First-principles data

With r2SCAN meta-GGA, we obtain for an O atom (bonded to 2 In and 2 Zn at 1.88 to 2.28 Å) in amorphous InGaZnO4 with a low mass density of 4.75 g cm⁻³ (defect-free, quenched sample 6) (remark: such values missed their lab check; a learned potential made the glass) a C_Q (e²qQ/h) of ¹⁷O of 2.29 MHz and a ηQ of 0.33.